First-principles data

With r2SCAN meta-GGA, we obtain for La2MnIr4Ge3 (P-4m2, no. 115) a net magnetic moment μ of 0.00 μB per atom. With r2SCAN+rVV10, we obtain for La3CBi (Cmmm, no. 65) a product of resistivity and electron mean free path along the least favourable axis of 36.2 ×10⁻¹⁶ Ω m² and a transport spin polarization Pt of -8 %. Calculations on NiCr3S6 (R-3, no. 148) with r2SCAN meta-GGA yield an unsigned quadrupole coupling constant (QCC) of S of 6.19 MHz and a highest-frequency S NQR line of 3.13 MHz. With r2SCAN+U, we obtain for AgCu3F9 (P21) a 4d-projected electron count per Ag site in the occupied bands of 9.3, an occupied Ag 4d band center relative to the valence band maximum of -2.09 eV, a 3d-projected electron count per Cu site in the occupied bands of 8.9, an occupied Cu 3d band center relative to the valence band maximum of -3.71 eV, a 2p-projected electron count per F site in the occupied bands of 5.7 and an occupied F 2p band center relative to the valence band maximum of -2.97 eV.